Computed values

Within DFT (r2SCAN), Zn2PtRu3O12 [Cmmm] is found to have a shear modulus of 76 GPa and a Young's modulus of 202 GPa.